DFT results

formula & case & theory & remark & result \\
\hline
reaction Cu(hfac)* → Cu* + hfac* on Al/Cu-terminated η2-CuAl(001) (axes b < c < a) & hfac: hexafluoroacetylacetonate & r2SCAN+rVV10//rev-vdW-DF2 & the same calculation in rev-vdW-DF2 missed its lab check & activation energy from the adsorbed reactant 1.15 eV \\
the reaction CCCHCCF* → CCCHCC* + F* on Al/Cu-terminated θ-CuAl2(101) & - & RPBE//rev-vdW-DF2 & - & activation energy from the adsorbed reactant 0.59 eV \\
reaction Mo((CH3)3CN)2Cl2* → Mo((CH3)3CN)2Cl* + Cl* on Mo(110) precovered with 6.8 Cl per nm² & lateral cell area: 1.75 nm² & RPBE//rev-vdW-DF2 & a ligand has nearly left the adsorbed molecule; an earlier saddle may be higher; the reactant is unbound in this method, so this means little & activation energy from the adsorbed reactant 0.21 eV \\
fluorine loss from adsorbed PF$_3$ (PF$_3$* → PF$_2$* + F*) on the Ni/Si-terminated NiSi(010) slab with bulk axes b < a < c & - & optB88-vdW//rev-vdW-DF2 & the same calculation in rev-vdW-DF2 missed its lab check & activation energy from the adsorbed reactant 0.47 eV; transition-state energy relative to the gas-phase reactant -0.56 eV \\